Calculated properties

Co-Pd compound Co4Pd [R-3m, No. 166], (11-20) facet, 5.1 Å thin film
functional: HSEsol
theoretical VBM–CBM gap: 0.00 eV

Zr12C6As2PSe3 [P-62m, No. 189]
functional: HSE06
theoretical VBM–CBM gap: 0.00 eV

scandium tin nitride Sc6Sn2N [Fm-3m, No. 225], (111) facet, 15.4 Å thin film
functional: HSE06
theoretical VBM–CBM gap: 0.00 eV

PtPd4Ni4 [I4/mmm], (110) surface, 11.3 Å film
functional: PBEsol+DMFT
theoretical VBM–CBM gap: 0.00 eV